Q: What does PET-OMat-S (machine-learned potential) give for Hf3NbC2N2 in R-3m (remark: without LO-TO splitting)?
A: The highest optical phonon frequency at Γ is 627 cm^-1.

Task: estimate the DFT-HSE06 result for monoclinic TiScNa2O4 in #10 (ε_biax = +2.4% in the (001) plane).
Answer: highest spin moment of any atom 0.870 μ_B

Task: estimate the DFT (LDA) result for tetragonal HfNi2Ge2 in #139 (remark: doubtful: it includes the strain energy of another functional's geometry).
Answer: formation enthalpy -0.5 eV per atom

Q: What does MS-PBEl give for Sc5Sb in Cmmm?
A: The electronic density of states near the Fermi level (within about 0.2 eV) is 1.504 states/eV per atom.